Relaxed structures from a DFT study of Mn on In's site at the P core of the 30° Shockley partial in InP (F-43m)

They can include metastable forms and reference structures, such as a clean host or a free molecule. Learned potentials proposed many of the starting structures, and made any amorphous part.

The defect in the perfect supercell (In287MnP288, net moment 4 μB), relaxed in r2SCAN:
576
Lattice="21.7031 -20.4618 0 21.7031 20.4618 0 0 0 16.707" pbc="T T T"
P 21.704 -17.903 0
In 24.115 -17.051 0
P 16.881 -14.494 0
P 24.115 -14.493 0
In 19.293 -13.64 0
In 26.527 -13.641 0
P 12.057 -11.085 0
P 19.293 -11.082 0
P 26.527 -11.083 0
In 14.469 -10.231 0
In 21.705 -10.229 0
In 28.94 -10.231 -0.001
P 14.47 -7.673 0
P 21.709 -7.67 0
In 9.644 -6.822 0
In 16.882 -6.819 0
In 24.123 -6.82 -0.001
P 9.646 -4.264 0
P 16.882 -4.261 0
P 24.121 -4.262 -0.001
P 38.583 -4.255 -0.002
In 4.822 -3.412 0
In 12.058 -3.41 0
In 19.294 -3.407 0
P 4.823 -0.854 0
P 12.058 -0.852 0
P 26.531 -0.855 -0.001
P 40.997 -0.85 0
P 19.292 -0.848 0
In 0.002 0.001 0
In 7.234 -0.002 0
In 14.469 0.003 0
In 21.705 0.002 0
P 7.234 2.556 0
P 14.468 2.561 -0.001
P 21.702 2.56 0
P 28.94 2.552 -0.001
P 36.174 2.555 0
In 9.645 3.409 0
In 16.877 3.421 -0.001
In 24.115 3.411 0
In 31.353 3.402 -0.001
In 38.585 3.41 0
P 9.644 5.966 0
P 24.112 5.969 0
P 31.35 5.961 0
In 12.054 6.825 0
In 19.286 6.829 -0.001
In 26.525 6.819 0
In 33.761 6.818 0
P 26.523 9.377 0
In 21.694 10.234 -0.001
In 28.936 10.228 0
P 28.935 12.786 0
In 24.105 13.641 -0.001
P 24.113 16.198 -0.001
In 19.289 17.054 0
In 20.499 -17.05 2.088
P 20.498 -14.492 2.088
P 27.731 -14.495 2.088
In 15.675 -13.641 2.088
In 22.91 -13.64 2.088
P 15.675 -11.083 2.088
P 22.911 -11.081 2.088
P 30.142 -11.086 2.089
In 10.85 -10.233 2.088
In 18.087 -10.229 2.088
In 25.323 -10.23 2.088
P 10.851 -7.675 2.088
P 18.089 -7.671 2.088
P 25.335 -7.672 2.084
P 32.562 -7.676 2.091
In 13.263 -6.821 2.089
In 20.501 -6.818 2.088
In 27.752 -6.824 2.078
In 34.98 -6.831 2.08
P 6.028 -4.265 2.088
P 13.264 -4.263 2.088
P 20.501 -4.259 2.088
P 27.745 -4.266 2.083
P 34.973 -4.27 2.092
In 8.44 -3.412 2.088
In 15.676 -3.409 2.088
In 22.914 -3.409 2.087
In 30.163 -3.425 2.075
In 37.38 -3.41 2.088
P 1.206 -0.853 2.088
P 8.441 -0.854 2.088
P 15.675 -0.85 2.088
P 22.911 -0.851 2.088
P 30.152 -0.864 2.083
P 37.38 -0.851 2.089
In 3.618 -0.001 2.088
In 10.852 0 2.088
In 18.086 0.006 2.088
In 25.324 -0.001 2.087
In 32.566 -0.021 2.078
In 39.791 0.001 2.088
P 32.561 2.542 2.083
P 3.617 2.557 2.088
P 10.851 2.557 2.088
P 18.084 2.565 2.087
P 25.321 2.557 2.088
P 39.791 2.559 2.088
In 6.029 3.409 2.088
In 13.262 3.413 2.088
In 20.496 3.415 2.088
In 27.734 3.407 2.087
In 34.968 3.407 2.088
P 13.26 5.971 2.087
P 20.493 5.973 2.087
P 27.731 5.965 2.088
P 34.967 5.966 2.088
In 8.439 6.82 2.088
In 15.664 6.84 2.08
In 22.905 6.823 2.088
In 30.144 6.816 2.088
P 15.656 9.402 2.072
P 22.903 9.38 2.087
P 30.142 9.374 2.088
In 10.851 10.231 2.088
In 18.071 10.242 2.083
In 25.316 10.23 2.088
P 18.061 12.798 2.073
P 25.314 12.788 2.087
In 20.478 13.644 2.081
In 27.727 13.638 2.088
P 20.496 16.201 2.088
In 22.907 17.051 2.088
P 21.704 -17.903 4.176
In 24.115 -17.051 4.176
P 16.881 -14.492 4.177
P 24.114 -14.494 4.177
In 19.293 -13.639 4.177
In 26.526 -13.642 4.176
P 12.057 -11.085 4.176
P 19.293 -11.081 4.177
P 26.526 -11.084 4.177
In 14.469 -10.231 4.177
In 21.705 -10.228 4.176
In 28.938 -10.233 4.176
P 14.471 -7.673 4.177
P 21.71 -7.67 4.175
P 28.942 -7.675 4.176
In 9.643 -6.823 4.177
In 16.883 -6.819 4.177
In 24.124 -6.82 4.173
In 31.353 -6.824 4.174
P 9.646 -4.265 4.176
P 16.883 -4.26 4.177
P 24.122 -4.262 4.175
P 31.355 -4.267 4.175
P 38.585 -4.261 4.178
In 4.822 -3.412 4.176
In 12.057 -3.411 4.177
In 19.295 -3.406 4.177
In 26.537 -3.414 4.172
In 33.766 -3.414 4.174
P 4.823 -0.854 4.176
P 12.058 -0.853 4.176
P 26.532 -0.856 4.175
P 33.765 -0.856 4.176
P 40.996 -0.851 4.177
P 19.292 -0.847 4.177
In 0.001 0.001 4.176
In 7.234 -0.002 4.176
In 14.469 0.002 4.176
In 21.705 0.003 4.177
In 28.946 -0.008 4.172
In 36.175 0 4.176
P 7.234 2.556 4.176
P 14.468 2.56 4.176
P 21.702 2.562 4.177
P 28.941 2.551 4.174
P 36.174 2.558 4.177
In 9.645 3.41 4.177
In 16.877 3.42 4.174
In 24.115 3.411 4.177
In 31.354 3.4 4.172
In 38.585 3.412 4.176
P 9.645 5.967 4.177
P 16.872 5.98 4.17
P 24.111 5.969 4.177
P 31.351 5.96 4.175
In 12.055 6.822 4.177
In 19.285 6.828 4.175
In 26.525 6.818 4.177
In 33.761 6.818 4.176
P 12.056 9.378 4.178
P 19.281 9.386 4.172
P 26.522 9.376 4.177
In 14.466 10.234 4.177
In 21.695 10.234 4.175
In 28.935 10.227 4.177
P 14.468 12.79 4.181
P 21.691 12.792 4.171
P 28.934 12.785 4.177
In 16.877 13.642 4.176
In 24.105 13.64 4.174
P 24.113 16.198 4.176
In 19.291 17.053 4.177
In 20.498 -17.05 6.265
P 20.498 -14.492 6.265
P 27.731 -14.495 6.265
In 15.676 -13.64 6.265
In 22.909 -13.64 6.265
P 15.676 -11.082 6.265
P 22.909 -11.082 6.265
P 30.143 -11.085 6.265
In 10.851 -10.233 6.265
In 18.088 -10.229 6.265
In 25.321 -10.231 6.265
P 10.851 -7.675 6.265
P 18.091 -7.67 6.265
P 25.324 -7.673 6.265
P 32.554 -7.674 6.264
In 13.263 -6.821 6.265
In 20.504 -6.817 6.265
In 27.736 -6.822 6.264
In 34.964 -6.819 6.266
P 6.027 -4.266 6.265
P 13.264 -4.263 6.265
P 20.503 -4.259 6.265
P 27.737 -4.265 6.264
P 34.968 -4.262 6.264
In 8.439 -3.413 6.265
In 15.676 -3.408 6.265
In 22.917 -3.41 6.265
In 30.149 -3.414 6.264
In 37.379 -3.41 6.265
P 1.206 -0.852 6.265
P 8.44 -0.855 6.265
P 22.913 -0.851 6.265
P 30.148 -0.856 6.264
P 37.38 -0.852 6.265
P 15.675 -0.85 6.265
In 3.618 -0.001 6.265
In 10.851 -0.001 6.265
In 18.085 0.009 6.265
In 25.327 -0.003 6.265
In 32.559 -0.004 6.264
In 39.79 0.001 6.265
P 3.618 2.557 6.265
P 10.851 2.556 6.265
P 18.081 2.569 6.266
P 25.323 2.556 6.265
P 32.558 2.554 6.265
P 39.79 2.559 6.265
In 6.029 3.41 6.265
In 13.262 3.411 6.265
In 20.495 3.416 6.265
In 27.736 3.404 6.265
In 34.968 3.41 6.265
P 13.261 5.968 6.265
P 20.49 5.975 6.266
P 27.732 5.963 6.265
P 34.967 5.968 6.265
In 8.44 6.82 6.265
In 15.671 6.824 6.266
In 22.904 6.823 6.265
In 30.145 6.813 6.265
P 15.67 9.381 6.266
P 22.9 9.382 6.266
P 30.143 9.372 6.265
In 10.851 10.23 6.265
In 18.081 10.235 6.266
In 25.314 10.23 6.265
P 18.083 12.792 6.266
P 25.311 12.788 6.265
In 20.494 13.643 6.266
In 27.725 13.638 6.265
P 20.498 16.201 6.265
In 22.908 17.052 6.265
P 21.704 -17.903 8.353
In 24.115 -17.051 8.353
P 16.881 -14.492 8.353
P 24.115 -14.494 8.353
In 19.293 -13.639 8.354
In 26.526 -13.642 8.353
P 12.057 -11.085 8.354
P 19.293 -11.081 8.354
P 26.526 -11.084 8.353
In 14.469 -10.231 8.354
In 21.705 -10.229 8.354
In 28.938 -10.233 8.354
P 14.471 -7.672 8.353
P 21.71 -7.67 8.355
P 28.941 -7.675 8.353
In 9.643 -6.823 8.353
In 16.883 -6.819 8.353
In 24.124 -6.82 8.357
In 31.353 -6.824 8.355
P 9.646 -4.265 8.353
P 16.883 -4.26 8.353
P 24.122 -4.262 8.355
P 31.354 -4.266 8.353
P 38.584 -4.261 8.353
In 4.822 -3.412 8.354
In 12.057 -3.411 8.353
In 19.295 -3.406 8.353
In 26.537 -3.414 8.357
In 33.765 -3.413 8.354
P 4.823 -0.854 8.353
P 12.058 -0.853 8.353
P 26.532 -0.856 8.355
P 33.765 -0.855 8.353
P 40.996 -0.851 8.353
P 19.293 -0.847 8.353
In 0.001 0.001 8.353
In 7.234 -0.001 8.353
In 14.469 0.002 8.354
In 21.706 0.003 8.353
In 28.946 -0.008 8.357
In 36.175 0 8.353
P 7.234 2.556 8.353
P 14.468 2.56 8.354
P 21.702 2.561 8.353
P 28.941 2.551 8.355
P 36.174 2.558 8.353
In 9.645 3.41 8.353
In 16.876 3.421 8.357
In 24.115 3.41 8.353
In 31.354 3.4 8.357
In 38.585 3.412 8.353
P 9.645 5.967 8.353
P 16.872 5.981 8.362
P 24.112 5.969 8.353
P 31.351 5.96 8.355
In 12.055 6.822 8.353
In 19.285 6.828 8.357
In 26.525 6.818 8.353
In 33.761 6.819 8.354
P 12.055 9.378 8.353
P 19.281 9.386 8.36
P 26.522 9.376 8.353
In 14.465 10.235 8.356
In 21.695 10.234 8.356
In 28.935 10.227 8.353
P 14.467 12.791 8.351
P 21.69 12.792 8.361
P 28.934 12.785 8.353
In 16.876 13.643 8.356
In 24.105 13.64 8.357
P 24.113 16.198 8.354
In 19.291 17.053 8.353
In 20.499 -17.05 10.442
P 20.498 -14.492 10.442
P 27.731 -14.495 10.441
In 15.675 -13.641 10.442
In 22.91 -13.64 10.442
P 15.675 -11.083 10.442
P 22.91 -11.082 10.442
P 30.142 -11.085 10.441
In 10.851 -10.233 10.442
In 18.087 -10.229 10.442
In 25.323 -10.23 10.442
P 10.851 -7.675 10.441
P 18.089 -7.671 10.442
P 25.334 -7.672 10.445
P 32.56 -7.675 10.438
In 13.263 -6.821 10.442
In 20.502 -6.818 10.442
P 6.028 -4.266 10.442
P 13.264 -4.263 10.442
P 20.501 -4.259 10.442
P 27.745 -4.266 10.446
P 34.971 -4.267 10.437
In 8.44 -3.412 10.442
In 15.676 -3.409 10.442
In 22.914 -3.409 10.442
In 37.379 -3.41 10.442
P 1.206 -0.853 10.441
P 8.441 -0.854 10.441
P 15.675 -0.85 10.442
P 22.912 -0.851 10.442
P 30.152 -0.864 10.446
P 37.38 -0.851 10.441
In 3.618 -0.001 10.441
In 10.852 0 10.441
In 18.086 0.006 10.442
In 25.325 -0.001 10.442
In 39.79 0.002 10.442
P 32.56 2.543 10.446
P 3.617 2.557 10.442
P 10.851 2.558 10.441
P 18.084 2.565 10.444
P 25.321 2.557 10.442
P 39.791 2.56 10.441
In 6.029 3.409 10.441
In 13.262 3.413 10.442
In 20.496 3.415 10.442
In 27.734 3.406 10.442
In 34.968 3.407 10.442
P 13.259 5.971 10.443
P 20.493 5.973 10.444
P 27.732 5.965 10.442
P 34.967 5.966 10.442
In 8.439 6.82 10.442
In 22.906 6.822 10.442
In 30.144 6.815 10.442
P 22.903 9.38 10.444
P 30.142 9.374 10.442
In 10.851 10.231 10.442
In 18.071 10.242 10.449
In 25.316 10.23 10.442
P 25.314 12.788 10.443
In 27.727 13.638 10.442
P 20.495 16.201 10.442
In 22.907 17.051 10.442
In 27.751 -6.824 10.45
In 34.976 -6.828 10.451
In 30.163 -3.424 10.454
In 32.566 -0.019 10.451
In 15.664 6.842 10.452
P 15.655 9.404 10.461
P 18.058 12.799 10.46
In 20.476 13.644 10.451
P 21.704 -17.903 12.53
In 24.116 -17.051 12.53
P 16.881 -14.494 12.53
P 24.115 -14.493 12.53
In 19.292 -13.64 12.53
In 26.527 -13.641 12.53
P 12.057 -11.085 12.53
P 19.293 -11.082 12.53
P 26.527 -11.083 12.53
In 14.469 -10.231 12.53
In 21.705 -10.229 12.53
In 28.94 -10.231 12.531
P 14.47 -7.673 12.53
P 21.709 -7.671 12.53
P 28.967 -7.675 12.537
In 9.644 -6.822 12.53
In 16.882 -6.819 12.53
In 24.123 -6.82 12.531
P 9.646 -4.264 12.53
P 16.882 -4.261 12.53
P 24.121 -4.262 12.53
P 31.375 -4.282 12.538
P 38.583 -4.254 12.532
In 4.822 -3.412 12.53
In 12.058 -3.41 12.53
In 19.294 -3.407 12.53
In 26.535 -3.413 12.532
P 4.823 -0.854 12.53
P 12.058 -0.852 12.53
P 26.531 -0.855 12.53
P 33.774 -0.884 12.538
P 40.997 -0.85 12.529
P 19.292 -0.848 12.53
In 0.002 0.001 12.53
In 7.234 -0.002 12.53
In 14.469 0.003 12.53
In 21.705 0.002 12.53
In 28.945 -0.007 12.532
In 36.175 -0.004 12.531
P 7.234 2.556 12.53
P 14.468 2.561 12.53
P 21.703 2.56 12.53
P 28.94 2.552 12.531
P 36.174 2.556 12.53
In 9.645 3.41 12.53
In 16.877 3.421 12.532
In 24.115 3.411 12.53
In 31.353 3.402 12.531
In 38.585 3.41 12.53
P 9.644 5.966 12.53
P 16.873 5.98 12.535
P 24.113 5.969 12.53
P 31.35 5.961 12.531
In 12.053 6.825 12.531
In 19.286 6.829 12.532
In 26.525 6.819 12.53
In 33.761 6.818 12.53
P 12.048 9.38 12.533
P 19.281 9.386 12.534
P 26.524 9.377 12.53
In 21.694 10.234 12.532
In 28.936 10.228 12.53
In 14.437 10.293 12.546
P 21.691 12.791 12.534
P 28.935 12.786 12.53
In 24.105 13.64 12.531
In 16.815 13.651 12.544
P 24.113 16.198 12.53
In 19.289 17.054 12.53
In 31.4 -6.846 12.562
In 33.801 -3.456 12.561
P 14.381 12.856 12.609
In 20.499 -17.05 14.618
P 20.498 -14.492 14.618
P 27.731 -14.496 14.618
In 15.675 -13.642 14.619
In 22.91 -13.64 14.618
P 15.675 -11.083 14.619
P 22.911 -11.081 14.619
P 30.14 -11.089 14.618
In 10.851 -10.233 14.619
In 18.087 -10.23 14.619
In 25.323 -10.23 14.618
In 32.543 -10.215 14.619
P 10.851 -7.675 14.618
P 18.089 -7.671 14.619
P 25.332 -7.672 14.619
P 32.686 -7.672 14.616
In 13.263 -6.821 14.619
In 20.501 -6.818 14.619
In 27.749 -6.825 14.618
Mn 34.964 -6.821 14.621
P 35.015 -4.389 14.616
P 6.028 -4.265 14.618
P 13.264 -4.263 14.618
P 20.501 -4.26 14.618
P 27.744 -4.266 14.618
In 8.44 -3.412 14.618
In 15.676 -3.408 14.618
In 22.914 -3.409 14.618
In 30.162 -3.424 14.618
In 37.365 -3.408 14.619
P 1.206 -0.853 14.618
P 8.441 -0.854 14.618
P 15.675 -0.85 14.618
P 22.911 -0.851 14.618
P 30.151 -0.863 14.618
P 37.383 -0.85 14.618
In 3.617 -0.001 14.618
In 10.852 0 14.618
In 18.086 0.006 14.618
In 25.324 -0.001 14.618
In 32.566 -0.017 14.618
In 39.793 0.001 14.618
P 32.56 2.545 14.619
P 3.617 2.557 14.618
P 10.851 2.558 14.618
P 18.084 2.564 14.618
P 25.321 2.557 14.618
P 39.791 2.559 14.618
In 6.028 3.409 14.618
In 13.262 3.414 14.618
In 20.496 3.415 14.618
In 27.734 3.407 14.618
In 34.968 3.407 14.618
P 13.259 5.972 14.619
P 20.493 5.973 14.619
P 27.732 5.965 14.619
P 34.967 5.966 14.619
In 8.44 6.818 14.618
In 15.663 6.845 14.619
In 22.906 6.823 14.619
In 30.144 6.816 14.619
P 15.654 9.405 14.62
P 22.904 9.38 14.619
P 30.143 9.374 14.619
In 18.067 10.245 14.619
In 25.316 10.23 14.619
P 18.057 12.801 14.62
P 25.315 12.788 14.618
In 20.473 13.644 14.619
In 27.728 13.639 14.619
P 20.495 16.201 14.618
In 22.906 17.051 14.618
P 14.384 12.854 16.629
P 28.969 -7.675 16.698
In 31.403 -6.846 16.674
P 31.375 -4.283 16.697
In 33.802 -3.459 16.675
In 26.535 -3.413 16.704
P 33.775 -0.886 16.697
In 28.944 -0.007 16.704
In 36.175 -0.004 16.705
P 16.873 5.98 16.703
P 12.049 9.38 16.704
P 19.281 9.386 16.704
In 14.439 10.292 16.697
P 21.691 12.791 16.703
In 16.816 13.649 16.698
